ordered W0.5Mo0.5Ge [P-6m2]
functional: r2SCAN+SOC
computed band gap: 0.00 eV

AgRbF2 (10-10) [R-3m], 5.9-Å-thick slab
functional: hybrid DFT (HSE06)
computed band gap: 2.98 eV

Y5GeTe4 (001) [I4/m], 12.0-Å-thick slab
functional: DFT (r2SCAN)
computed band gap: 0.00 eV

TlNa2PO4 [I-42m]
functional: SCAN
computed band gap: 3.80 eV

SnZnBa (11-20) [P63/mmc], 4.6-Å-thick slab
functional: hybrid DFT (HSE06)
computed band gap: 0.77 eV

Zn2SbPI2 [Pm]
functional: r2SCAN+D3(BJ)
computed band gap: 0.29 eV

Al2CuSe4 (101) [I-42m], 14.3-Å-thick slab
functional: SOGGA
computed band gap: 0.00 eV

Pt2Co (10-10) [P-62m], 12.6-Å-thick slab
functional: HISS
computed band gap: 0.00 eV